Calculated properties

* Au2AgIn (space group I-4m2), (100) surface, 10.2 Å film: DFT-LDA calculated band-gap energy 0.00 eV
* RuAuZn2 (space group P4/mmm), neutral Au-on-Ru antisite, 32-atom cell: optB88-vdW density of states within about 0.4 eV of the Fermi energy 0.351 states/eV per atom